{"formula": "heavily phosphorus-doped ZnTe (F-43m, 1.1×10²¹ dopant atoms/cm³ on 6.25% of the tellurium sites)", "case": "periodically repeated neutral impurity, at the pure host's r2SCAN+rVV10 lattice constants, SOC not included", "xc": "TASK on r²SCAN geometries", "remark": "not checked against measurements", "M_rms·V_cell for dopant scattering of holes (q = 0.73 Å⁻¹, states 0.23 eV from Ev) [eV Å³]": 36}
{"formula": "Ga-doped Si3Ge (P-4m2, 0.521% of Si sites substituted, 1.9×10²⁰ cm⁻³)", "case": "ordered alloy, neutral dopants (periodic supercell), site neighbored by 2 Si and 2 Ge, pristine r2SCAN lattice, site symmetry mm2, spin-orbit coupling excluded", "xc": "LAK on r²SCAN geometries", "remark": "not checked against measurements; another form is close in energy, and other methods may prefer it", "M_rms·V_cell for dopant scattering of holes (q = 0.40 Å⁻¹, states 0.08 eV from Ev) [eV Å³]": 270}
{"formula": "GaP (F-43m) with Be on 1.56% of the Ga sites (3.9×10²⁰ cm⁻³)", "case": "periodic array of neutral dopants, at the undoped r2SCAN lattice, no spin-orbit coupling", "xc": "TASK on r²SCAN geometries", "remark": "not checked against measurements", "M_rms·V_cell for dopant scattering of holes (q = 0.50 Å⁻¹, states 0.20 eV from Ev) [eV Å³]": 21}
{"formula": "heavily carbon-doped AlSb (F-43m, 1.1×10²¹ dopant atoms/cm³ on 6.25% of the antimony sites)", "case": "periodically repeated neutral impurity, at the pure host's r2SCAN+rVV10 lattice constants, SOC not included", "xc": "HSE06 on r²SCAN geometries", "remark": "not checked against measurements", "M_rms·V_cell for dopant scattering of holes (q = 0.72 Å⁻¹, states 0.22 eV from Ev) [eV Å³]": 150}
{"formula": "heavily doped GaP (F-43m) with 3.12% substitution of Ga by Zn ([Zn] = 7.7×10²⁰ cm⁻³)", "case": "periodically repeated neutral dopants, lattice constants fixed at the undoped r2SCAN values, no SOC", "xc": "HSE06 on r²SCAN geometries", "remark": "not checked against measurements", "M_rms·V_cell for dopant scattering of holes (q = 0.58 Å⁻¹, states 0.27 eV from Ev) [eV Å³]": 47}
{"formula": "4H-SiC:Mg (P63mc, [Mg] = 1.3×10²¹ cm⁻³, 2.78% of C sites)", "case": "periodic array of neutral dopants, site beside 4 Si (quasi-cubic), at the undoped r2SCAN lattice, site symmetry 1, no spin-orbit coupling", "xc": "r2SCAN", "remark": "not checked against measurements; another form is close in energy, and other methods may prefer it", "M_rms·V_cell for dopant scattering of holes (q = 0.79 Å⁻¹, states 0.27 eV from Ev) [eV Å³]": 89}